Simulation summary

LDA gives Al₃As₂CuSe₂ (space group #115) an average volume per atom of 21.6 Å^3/atom.

PBEsol0 predicts that F₃Ga₂ (space group #12) has a calculated lowest direct bandgap of 4.390 eV.

PBEsol gives C₄HfPZr₇ (space group #160) a bulk modulus B of 140 GPa.

WC gives V2MoNi (space group P4/mmm) a density of electronic states g(E) within roughly 0.2 eV on either side of the Fermi level of 1.291 states/eV per atom and an average Fermi velocity of 2.374 10⁵ m/s.